Simulation summary

formula; symmetry; case; theory; remark; result
BaYCuSe3; Cmcm; -3% biaxial strain in the (001) plane; DFT (PBEsol); doubtful; static permittivity 15.6
Sc2InYN4; Cmmm; -; DFT (PBEsol); -; "shear modulus (Hill average) 119.0 GPa; Young's modulus (Hill average) 295.7 GPa; Poisson's ratio (Hill average) 0.242; longitudinal speed of sound in a polycrystal 7.712 km/s; transverse speed of sound in a polycrystal 4.496 km/s"